Simulation summary

## reaction Ru(Me-amd)2(CO)2* → Ru(Me-amd)(CO)2* + Me-amd* on Ru(0001) precovered with 5.7 NH per nm², 1.59 nm² cell, Me-amd: N,N'-dimethylacetamidinate
RPBE//rev-vdW-DF2 results
transition-state energy relative to the gas-phase reactant: 1.51 eV

## reaction Ir(Me-amd)(CO)2* → Ir(Me-amd)(CO)* + CO* on Ir(111) precovered with 7.4 O per nm², 1.61 nm² cell, Me-amd: N,N'-dimethylacetamidinate
RPBE//rev-vdW-DF2 results
remark: the barrier may be too high, as the path starts above the reactants' lowest state
transition-state energy relative to the gas-phase reactant: 1.34 eV
coverage-induced shift of the transition-state energy from its clean-surface value, both relative to the gas phase: 1.98 eV

## the reaction (CH3)2NNH2* → N(CH3)2* + NH2* on Mo(110) precovered with 4.5 N(CH3)2 per nm², 1.12 nm² cell
optB88-vdW//rev-vdW-DF2 results
remark: the same calculation in rev-vdW-DF2 missed its lab check on clean surfaces' barriers; the layer rearranges into a higher form than its reference, and a lower one may exist; any barrier to entering the layer is left out; only an estimate, as no saddle converged
transition-state energy relative to the gas-phase reactant: -0.09 eV

## reaction Rh(MeCp)(chd)* → Rh(cyclo[C(CH2)CHCHCHCH])(chd)* + H* on Rh(211) precovered with 7.9 NH per nm², 1.78 nm² cell, chd: 1,3-cyclohexadiene
RPBE//rev-vdW-DF2 results
transition-state energy relative to the gas-phase reactant: 2.38 eV